crystal & symmetry & case & method & remark & result \\
\hline
NbScC$_{2}$ & I4$_{1}$/amd & - & r2SCAN & - & atomic volume 11.7 Å^3/atom \\
AlAsO4 & Cmmm & - & G0W0 with spin-orbit coupling & - & calculated E$_{g}$ 4.56 eV \\
HgCdBe3Se5 & P21 & - & r2SCAN+rVV10 & - & E$_{f}$ -0.72 eV atom⁻¹ \\
HgGeTe(11-20) surface & P3m1 & - & r2SCAN+rVV10 & - & surface energy per unit area 0.38 J/m^2 \\
Sc$_{19}$CsC$_{14}$ & I4/m & - & r2SCAN & - & bulk modulus B$_{0}$ 108 GPa \\
TlBa2W2ReO12 & C2/c & - & r2SCAN & - & atomic volume 17.2 Å^3/atom \\
Ga$_{2}$Mg$_{6}$As$_{2}$Se$_{5}$ & R-3m & neutral vacancy on the selenium sublattice (VSe) & r2SCAN+rVV10 & - & total magnetic moment change ΔM upon vacancy formation 0.00 Bohr magnetons \\
OsLiO$_{4}$ & Cmmm & - & r2SCAN & - & E$_{f}$ -1.28 eV atom⁻¹ \\
LaIn2 & Imma & (103) surface & r2SCAN & - & surface energy per unit area 0.78 J/m^2 \\
V$_{2}$Cu$_{5}$CaO$_{12}$ & P2$_{1}$/m & - & r2SCAN & - & density ρ 4.72 g/cc; decomposition energy (negative if stable) 187 meV/atom; crystal binding energy relative to isolated atoms 4.72 eV atom⁻¹; density of states at the Fermi energy 0.22 per eV per atom \\
Na11Zr24N36 & Pmmm & - & r2SCAN & - & bulk modulus B$_{0}$ 180 GPa \\
NbO(AsO4) & P212121 & - & G0W0 with spin-orbit coupling & - & calculated E$_{g}$ 4.81 eV \\
WLi$_{4}$O$_{5}$(010) surface & P-1 & - & r2SCAN & may be polar & surface energy per unit area 1.02 J/m^2 \\
Al$_{3}$Ca(20-21) surface & P6$_{3}$/mmc & - & r2SCAN & - & surface energy per unit area 0.92 J/m^2 \\
LaAcN2 & Pna21 & - & r2SCAN+rVV10 & - & E$_{f}$ -1.43 eV atom⁻¹ \\
Pd$_{5}$Ca$_{2}$O$_{12}$ & P-1 & - & r2SCAN & - & E$_{f}$ -1.12 eV atom⁻¹ \\